- FeIr3 in #194, lattice parameters set to WIr3 values: HISS calculated bandgap energy 0.00 eV
- CsNaBi2Ti4O12 in #38, ε_biax = -0.5% in the (001) plane: DFT-HSE06 calculated bandgap energy 4.19 eV
- TaMnNi6 in #123: DFT-PBEsol calculated bandgap energy 0.00 eV
- In3NAs2 in #44: r2SCAN+D4 calculated bandgap energy 0.00 eV
- Cu2MnSiS3Se in #8, at a pressure of 2.5 GPa: DFT-r2SCAN calculated bandgap energy 1.07 eV
- Li2Ge4O9 in #29: HISS calculated bandgap energy 6.18 eV
- AgCuAu3Sn3 in P3m1, -3% biaxial strain in the (10-10) plane: DFT-r2SCAN calculated bandgap energy 0.00 eV
- Cd3Hg5O8 in P1, at 8 GPa: HSE12s calculated bandgap energy 1.64 eV